Calculated properties

CrF2 in P21/c, Mn substituting for Cr, under -1.2% of biaxial strain in the (100) plane, 1 in 12; vdW-DF; net spin magnetization integrated over the cell 49 μ_B; maximum spin magnetic moment on a single atom 4.635 μ_B
ZrZn4P2As2 in #123, substitutional Ge impurity at the As site (8-fold site), 25% Ge; DFT-PBE; electronic DOS in a window of about ±0.4 eV centered on the Fermi energy 0.218 states/eV per atom
ordered Zr0.5Ti0.5O2 (100) surface in #119, 7.8 Å film; BLYP; electron affinity (EA) 3.62 eV
2H-SnS2, two-dimensional (2D) nanosheet, 1 layer; DFT (LDA); ionization potential (IP) 6.93 eV; vs expt.: SnS2 (P-3m1): ionisation energy = 6.44 eV (single crystal, 300 K, slight surface contamination, possible band bending, XPS)